DFT results

Formula	Symmetry	Method	Formation enthalpy [eV atom⁻¹]
NiLuSi$_{2}$	Cmcm, #63	DFT (r2SCAN)	-0.80
Cr$_{2}$Nb$_{2}$C$_{3}$	C2/m, #12	DFT (PBEsol)	-0.45
Tb3PdGe3	C2/m	DFT (r2SCAN)	-1.02
Hf2Se3S3	Pm	r2SCAN+D4	-1.25